First-principles data

WSiO$_4$ (No. 119), aluminum at the tungsten position (Al$_{\mathrm{W}}$), 1 in 4 by PBE => cell parameter a 5.987 Å, unit cell dimension c 6.262 Å, ⟨d$_{NN}$⟩ (dopant site, 4-fold coordination) 1.756 Å, change in cell volume per atom 6.387 %
InGaNAs (No. 160), neutral vacant indium site (Va$_{\mathrm{In}}$), 28-atom cell by PBE => mean outward displacement of first-shell atoms from the defect site 0.398 Å, maximum host-atom displacement Δr$_{max}$ 0.404 Å
K$_5$Te$_3$ (No. 87), neutral vacant potassium site (Va$_{\mathrm{K}}$) (6-fold site), 32-atom cell, K-rich by PBE => energy of formation 1.6 eV
Ni (Fm-3m), (001) surface, 14.1 Å film by PBE => density of states N(E) averaged over approximately E$_F$ ± 0.2 eV 1.731 states/eV per atom, near-E$_F$ spin polarization -80.88 %, largest local magnetic moment (spin contribution) 0.718 Bohr magnetons
NbWS$_2$Se$_2$ (No. 156), neutral vacant sulfur site (Va$_{\mathrm{S}}$) (next to 3 W), 24-atom cell by GFN1-xTB (tight binding) => density of states N(E) averaged over approximately E$_F$ ± 0.4 eV 0.553 states/eV per atom
Mg$_4$ZnS$_5$ (No. 12), neutral vacant magnesium site (Va$_{\mathrm{Mg}}$) (site 1 of 2), 30-atom cell, from the pure elements by PBE => energy of formation 5.0 eV
NaLaZr$_2$O$_6$ (No. 65) by PBE => formation enthalpy -3.1 eV atom⁻¹
InGa$_2$P$_2$As (No. 119), sulfur at the arsenic position (S$_{\mathrm{As}}$), 1 in 5 by MACE-MPA-0+D3(BJ) (machine-learned potential) => substitutional energy -0.5 eV
TaNbSSe$_3$ (No. 156), indium at the tantalum position (In$_{\mathrm{Ta}}$), 1 in 4 by vdW-DF-cx (remark: doubtful: it includes the strain energy of another functional's geometry) => substitutional energy 3.1 eV
NbMoSe$_4$ (No. 8), isolated sheet, 2 layers by vdW-DF-cx => E$_{vac}$ − E$_F$ 5.6 eV
chalcopyrite silver gallium disulfide, cadmium at the silver position (Cd$_{\mathrm{Ag}}$), 25% Cd by PBEsol (remark: doubtful) => computed electronic gap between occupied and empty levels 0.000 eV
Al3Ga2As3Sb2 (R3m) by MACE-MPA-0 (machine-learned potential) => V/N 26 Å³/atom
ZnSiO3 (R32) by rigid-ion Morse (force field) => C$_{44}$ 44.16 GPa, ν$_{VRH}$ 0.349, polycrystalline longitudinal sound velocity 7.780 km s⁻¹, aggregate shear-wave velocity V$_S$ 3.744 km s⁻¹, Debye temperature from elastic constants 603.5 K
NiAs-type chromium(II) telluride, (10-10) slab, 7.0 Å film by LDA => density of states N(E) averaged over approximately E$_F$ ± 0.2 eV 0.586 states/eV per atom, near-E$_F$ spin polarization 18.79 %, largest local magnetic moment (spin contribution) 3.746 Bohr magnetons
Cs4CdAsP (R3m), Bi substituting for Cd, 1 in 4 by HSEsol => computed largest gap near E$_F$ 0.870 eV, computed electronic gap between occupied and empty levels 0.870 eV, M$_{tot}$ per cell 1 Bohr magnetons, largest local magnetic moment (spin contribution) 0.119 Bohr magnetons
ZnGeNAs (No. 156) by PBE => cell parameter a 3.632 Å, unit cell dimension c 6.155 Å
GaAlP2 (P-4m2), (100) surface, 13.6 Å film by PBEsol => ionization potential 5.5 eV
fluorite-type AuIn$_2$, neutral hydrogen interstitial (H$_{\mathrm{i}}$), 24-atom cell, In-rich by MACE-MPA-0 (machine-learned potential) => energy of formation 0.8 eV
wolframite-type scandium orthotantalate, (010) slab, 5.7 Å film by WC => electron affinity 3.0 eV
Pb2SSe (P3m1) by PBEsol => cell parameter a 4.138 Å, unit cell dimension c 7.395 Å, mass per unit volume 7.957 g/cm³, average distance from each atom to its closest neighbor 2.961 Å, shortest interatomic contact 2.923 Å
L12 PdAu3 (Pm-3m), neutral Au interstitial, 32-atom cell by r²SCAN => density of states N(E) averaged over approximately E$_F$ ± 0.4 eV 0.311 states/eV per atom
hexagonal manganese monoarsenide by PW91 => density of states N(E) averaged over approximately E$_F$ ± 0.4 eV 0.724 states/eV per atom, near-E$_F$ spin polarization -19.63 %, largest local magnetic moment (spin contribution) 2.788 Bohr magnetons [experimental value: ordered moment 3.5 μB (NiAs type, powder, for Mn, 130 K, magnetic form factor extrapolated to zero scattering vector, neutron diffraction)]
TiSnS$_3$Se (No. 156), tantalum at the titanium position (Ta$_{\mathrm{Ti}}$), 1 in 4 by SevenNet-0 (machine-learned potential) (remark: doubtful: it includes the strain energy of another functional's geometry) => substitutional energy 0.8 eV
HfZrCN (No. 160), (11-20) slab, 6.5 Å film by MACE-MPA-0 (machine-learned potential) => γ$_{surf}$ 2.8 J m-2